First-principles data

r2SCAN+rVV10 run on tetragonal (P42/nmc) Hf0.5Zr0.5O2 with Sc on 6.25% of the cation sites and H on 3.12% of the anion sites, stress-free, one quasi-random Hf15Zr15Sc2O62H2 cell finished: Sc effective coordination number = 6.5, mean bond length around Sc = 2.144 Å, Hf effective coordination number = 6.5, mean bond length around Hf = 2.135 Å, Zr effective coordination number = 6.8, mean bond length around Zr = 2.153 Å